Compound & System & Functional & Remark & Result \\
\hline
amorphous Al2O3 with 7.2 OH per nm² & reaction [C6H5S]* + MoO2Cl2 → Cl* + [C6H5S]MoO2Cl at a full inhibitor layer of benzenethiol (bound by PhSH + OH* → C6H5S* + H2O; 2.7 per nm²), 1.11 nm² cell & optB88-vdW//r²SCAN+rVV10 & not checked against measurements; from a constrained structure, not a true saddle; one patch of a glass that a learned potential made; the slab has a lower form & TS energy relative to separated reactants -1.02 eV; activation barrier relative to the adsorbed state 0.22 eV \\
silicon (100) surface, 2×1 dimer reconstruction, with one hydrogen atom on each dimer atom & reaction [C4H9O3P]H* + MoO2Cl2 → [C4H9O3P]MoO2Cl* + HCl at a full inhibitor layer of butylphosphonic acid (bound by BuPO3H2 + H* → PC4H10O3* + H2; 5.1 per nm²), supercell area of 1.18 nm² & rev-vdW-DF2//r²SCAN+rVV10 & not checked against measurements; from a constrained structure, not a true saddle; the products lie above the transition state & TS energy relative to separated reactants 1.17 eV \\
bare Ru(0001) slab & reaction Ru(dmbd)(CO)3 → Ru(dmbd)(CO)2* + CO* (Ru(dmbd)(CO)3 = tricarbonyl(2,3-dimethylbutadiene)ruthenium) at a full inhibitor layer of butylphosphonic acid (bound by BuPO3H2 → PC4H10O3* + ½ H2; 5.7 per nm²), less one molecule per cell,, supercell area of 1.57 nm² & rev-vdW-DF2//r²SCAN+rVV10 & not checked against measurements; the reference layer relaxed to a lower form; the top may be a constrained point on the way into the layer & TS energy relative to separated reactants 2.85 eV \\
bare Cu(111) slab & reaction C3H7Cl2Si* + H2O → C3H8Cl2Si + OH* at a full inhibitor layer of trichloro(propyl)silane (bound by Si(nPr)Cl3 → SiC3H7Cl2* + Cl*; 2.0 per nm²), supercell area of 1.48 nm² & r²SCAN+rVV10 & this method missed its lab check on layers' densities and losses & TS energy relative to separated reactants 0.80 eV; ΔEr for forming the adsorbed products from the non-interacting reactants 0.07 eV; overall energy change of reaction from isolated reactants to isolated products 0.85 eV; energy cost of desorbing the volatile by-product 0.78 eV \\
a-SiO2 (4.1 OH/nm²) & reaction [C4H9O3P]H* + HfCp(NMe2)3 → [C4H9O3P]Hf(C5H5)(NMe2)2* + HNMe2 (HfCp(NMe2)3 = (cyclopentadienyl)tris(dimethylamido)hafnium) at a full inhibitor layer of butylphosphonic acid (bound by BuPO3H2 + OH* → PC4H10O3* + H2O; 3.4 per nm²), supercell area of 1.45 nm² & optB88-vdW//r²SCAN+rVV10 & not checked against measurements; one patch of a glass that a learned potential made; the slab has a lower form; the top may be a constrained point on the way into the layer & TS energy relative to separated reactants -0.76 eV \\
Si-rich a-SiN:H with 13 at.% H (Si52N56H16 model) & reaction Si-H + H2O → Si-OH + H2 of one molecule with one Si-H bond, average of 3 typical bonds & PBE0-D3(BJ) on r²SCAN+rVV10 geometries & barely checked against measurements; the glass is a bond-switching model; probably about 0.2 eV too low, to judge by coupled cluster on molecules & transition-state energy relative to the gas-phase molecule and pristine glass 1.41 eV; transition-state energy above the molecule's lowest state beside the bond 1.86 eV \\
disordered RuO2 on Ru(0001) with an OH density of 3.8 nm⁻² (ruthenium native-oxide model) & reaction HfCl4 → HfCl3* + Cl* at a full inhibitor layer of acetylacetone (enol) (bound by Hacac + OH* → C5H7O2* + H2O; 2.5 per nm²), supercell area of 1.57 nm² & optB88-vdW//r²SCAN+rVV10 & not checked against measurements; its electronic state is in doubt; one patch of a glass that a learned potential made & TS energy relative to separated reactants -0.80 eV; activation barrier relative to the adsorbed state 0.96 eV; ETS(inhibited) − ETS(uninhibited), each at its best site 1.06 eV; ΔEr for forming the adsorbed products from the non-interacting reactants -1.65 eV \\
bare Pt(111) slab & reaction MoO2Cl2 → MoO2Cl* + Cl* at a full inhibitor layer of trimethoxy(propyl)silane (bound by Si(nPr)(OMe)3 → SiC6H15O3* + ½ H2; 1.8 per nm²), supercell area of 1.67 nm² & rev-vdW-DF2//r²SCAN+rVV10 & not checked against measurements; from a constrained structure, not a true saddle; the top may be a constrained point on the way into the layer & TS energy relative to separated reactants -0.19 eV; ETS(inhibited) − ETS(uninhibited), each at its best site 0.90 eV \\
a-Si3N4 slab terminated by NH2 (4.3 nm⁻²) and NH (4.3 nm⁻²) & reaction [C2H3O2]* + Hf(NEtMe)4 → NEtMe* + [C2H3O2]Hf(NEtMe)3 (Hf(NEtMe)4 = tetrakis(ethylmethylamido)hafnium) at a full inhibitor layer of acetic acid (bound by AcOH + NH2* → C2H3O2* + NH3; 4.3 per nm²), supercell area of 1.16 nm² & optB88-vdW//r²SCAN+rVV10 & not checked against measurements; from a constrained structure, not a true saddle; its edge-sharing tetrahedra may be unusually reactive; one patch of a glass that a learned potential made; the slab has a lower form & TS energy relative to separated reactants 1.40 eV \\
Al2SiO5 in non-crystalline form & reaction Si-O + NH3 → Si-NH2 + H-O of one molecule with one Si-O bond, single site chosen for a low-energy product: bond length 1.6 Å, Si under attack bound to 4 O, departing O bound to 1 Si and 1 Al with a bond angle of 156° & PBE0-D3(BJ) on r²SCAN+rVV10 geometries & barely checked against measurements; a learned potential made the glass; other bonds change too; probably about 0.2 eV too low, to judge by coupled cluster on molecules; the search is unsure in glasses with a metal; the highest of 3 saddles; a higher saddle may lie on the way & transition-state energy relative to the gas-phase molecule and pristine glass 0.96 eV \\
LaAlO3 in non-crystalline form & reaction La-O + H2O → La-OH + H-O of one molecule with one La-O bond, for cleavage of one typical La–O bond of length 2.5 Å, La center bound to 8 O, departing O bound to 1 Al and 3 La, angles at O of 92°, 98° and 104° to the bond & rev-vdW-DF2 on r²SCAN+rVV10 geometries & barely checked against measurements; a learned potential made the glass; other bonds change too; probably about 0.2 eV too low, to judge by coupled cluster on molecules; the search is unsure in glasses with a metal; the attacked bond doesn't fully break; a higher saddle may lie on the way & transition-state energy relative to the gas-phase molecule and pristine glass 0.55 eV \\
a-Ta2O5 (4.7 OH/nm²) & reaction [C2H5O]* + MoO2Cl2 → Cl* + [C2H5O]MoO2Cl at a full inhibitor layer of ethanol (bound by EtOH + OH* → C2H5O* + H2O; 4.7 per nm²), supercell area of 1.27 nm² & optB88-vdW//r²SCAN+rVV10 & not checked against measurements; from a constrained structure, not a true saddle; one patch of a glass that a learned potential made; the products lie above the transition state; the slab has a lower form & TS energy relative to separated reactants -0.66 eV \\
a-HfO2 (6.7 OH/nm²) & reaction O-H* + Hf(NEtMe)4 → O-Hf(NEtMe)3* + HNEtMe (Hf(NEtMe)4 = tetrakis(ethylmethylamido)hafnium) at a full inhibitor layer of trimethoxy(propyl)silane (bound by Si(nPr)(OMe)3 + H* → SiC5H13O2* + CH4O; 2.5 per nm²), supercell area of 1.19 nm² & rev-vdW-DF2//r²SCAN+rVV10 & not checked against measurements; from a constrained structure, not a true saddle; one patch of a glass that a learned potential made & TS energy relative to separated reactants 3.49 eV; activation barrier relative to the adsorbed state 4.17 eV; ETS(inhibited) − ETS(uninhibited), each at its best site 5.25 eV \\
bare TiN(100) & reaction MoF6 → MoF5* + F* at a full inhibitor layer of bis(dimethylamino)dimethylsilane (bound by SiMe2(NMe2)2 → SiC4H12N* + C2H6N*; 1.1 per nm²), less one molecule per cell,, 1.78 nm² cell & rev-vdW-DF2//r²SCAN+rVV10 & not checked against measurements; a higher saddle may lie on the way & TS energy relative to separated reactants -3.95 eV; activation barrier relative to the adsorbed state 0.55 eV; ETS(inhibited) − ETS(uninhibited), each at its best site -0.33 eV \\
bare W(110) & reaction Ta(NMe2)5 → Ta(NMe2)4* + NMe2* (Ta(NMe2)5 = pentakis(dimethylamido)tantalum), 1.13 nm² cell & r²SCAN+rVV10 & this method missed its lab check on barriers & TS energy relative to separated reactants -2.55 eV \\
Si28B6P4O75 model of BPSG with three B and two P for every 14 Si & reaction P=O + H2O → P(OH)-OH of one molecule with one P=O bond, minimum from a search over such bonds & r²SCAN+rVV10 & barely checked against measurements; the glass is a bond-switching model; probably about 0.2 eV too low, to judge by coupled cluster on molecules; a higher saddle may lie on the way & transition-state energy relative to the gas-phase molecule and pristine glass 0.33 eV \\
bare Mo(110) slab & reaction Hf(NMe2)4 → Hf(NMe2)3* + NMe2* (Hf(NMe2)4 = tetrakis(dimethylamido)hafnium) at a full inhibitor layer of trimethoxy(propyl)silane (bound by Si(nPr)(OMe)3 → SiC5H13O2* + CH2O* + ½ H2; 2.0 per nm²), supercell area of 1.54 nm² & r²SCAN+rVV10 & not checked against measurements; an unconfirmed saddle; the inhibitors move aside, over an unknown barrier & TS energy relative to separated reactants 0.64 eV; activation barrier relative to the adsorbed state 1.43 eV; ETS(inhibited) − ETS(uninhibited), each at its best site 3.84 eV \\
a-TiO2 (4.1 OH/nm²) & reaction Ru(tmm)(CO)3 → Ru(tmm)(CO)2* + CO (Ru(tmm)(CO)3 = tricarbonyl(trimethylenemethane)ruthenium) at a full inhibitor layer of acetic acid (bound by AcOH + OH* → C2H3O2* + H2O; 4.1 per nm²), less one molecule per cell,, supercell area of 1.46 nm² & optB88-vdW//r²SCAN+rVV10 & not checked against measurements; from a constrained structure, not a true saddle; one patch of a glass that a learned potential made & TS energy relative to separated reactants 0.75 eV; activation barrier relative to the adsorbed state 1.72 eV; ETS(inhibited) − ETS(uninhibited), each at its best site 0.02 eV \\
hydrogenated amorphous silicon carbonitride (SiCN:H) with 39% H (modelled as Si36N22C28H54) & reaction Si-CH3 + H2 → Si-H + CH4 of one molecule with one Si-CH3 bond, mean over 3 typical bonds & PBE0-D3(BJ) on r²SCAN+rVV10 geometries & barely checked against measurements; the glass is a bond-switching model; probably about 0.2 eV too low, to judge by coupled cluster on molecules & transition-state energy relative to the gas-phase molecule and pristine glass 2.80 eV; transition-state energy above the molecule's lowest state beside the bond 2.94 eV \\
OH-containing amorphous SiO2 (OH/Si molar ratio 1/6, cell composition Si36O75H6) & reaction Si-OH + NH3 → Si-NH2 + H2O of one molecule with one Si-OH bond, for one reaction site picked to give a low-energy transition state, where O joining 1 H and 1 Si at 131° is displaced from Si bonded to 4 O, breaking a 1.61 Å bond & r²SCAN+rVV10 & barely checked against measurements; the glass is a bond-switching model; other bonds change too; probably about 0.2 eV too low, to judge by coupled cluster on molecules; the highest of 2 saddles & transition-state energy relative to the gas-phase molecule and pristine glass 0.81 eV; transition-state energy above the molecule's lowest state beside the bond 1.17 eV \\
hydroxylated m-ZrO2(-111) with 4.5 bridging OH/nm² & reaction [C2H3O2]* + Zr(NMe2)4 → NMe2* + [C2H3O2]Zr(NMe2)3* (Zr(NMe2)4 = tetrakis(dimethylamido)zirconium) at a full inhibitor layer of acetic acid (bound by AcOH + OH* → C2H3O2* + H2O; 4.5 per nm²), less one molecule per cell,, supercell area of 1.33 nm² & ωB97M-V//r²SCAN+rVV10 & not checked against measurements; from a constrained structure, not a true saddle; the constraint may raise the top & TS energy relative to separated reactants -0.13 eV; activation barrier relative to the adsorbed state 1.10 eV \\
Hf2Si2O5N2 in non-crystalline form & reaction Si-O + H2O → Si-OH + H-O of one molecule with one Si-O bond, for a typical Si–O bond of 1.7 Å, with 3 O and 1 N neighbors on the attacked Si and 2 Si and 1 Hf on the leaving O, whose other bonds make angles of 121° and 127° with this bond & r²SCAN on r²SCAN+rVV10 geometries & barely checked against measurements; a learned potential made the glass; other bonds change too; probably about 0.2 eV too low, to judge by coupled cluster on molecules; the search is unsure in glasses with a metal & transition-state energy relative to the gas-phase molecule and pristine glass 2.36 eV \\
Cu2O(100) with 5.6 bridging OH per nm² (a model of copper's native oxide) & reaction [C6H6N]* + HfCl4 → Cl* + [C6H6N]HfCl3 at a full inhibitor layer of aniline (bound by aniline + OH* → C6H6N* + H2O; 4.2 per nm²), less one molecule per cell,, 1.43 nm² cell & optB88-vdW//r²SCAN+rVV10 & not checked against measurements; a surface atom is drawn up, over an unknown barrier; from a constrained structure, not a true saddle; the products lie above the transition state & TS energy relative to separated reactants -0.19 eV \\
amorphous silicon oxycarbide with 9% C and no H (modelled as Si42C10O64) & reaction Si-O + NH3 → Si-NH2 + H-O of one molecule with one Si-O bond, lowest found in a search over such bonds & r²SCAN+rVV10 & barely checked against measurements; the glass is a bond-switching model; probably about 0.2 eV too low, to judge by coupled cluster on molecules & transition-state energy relative to the gas-phase molecule and pristine glass -0.41 eV \\